SrCaAuBi [F-43m] | DFT-PBEsol | bulk modulus B0: 44 GPa